Calculated properties

chalcopyrite CdSiAs2 was studied in the relaxation of a second structure type (r2SCAN), where its DFT bandgap difference (α-NaFeO2 type minus original structure) equals -1.09 eV and its volumetric change ΔV/V on adopting the α-NaFeO2 structure type equals -18.0 %.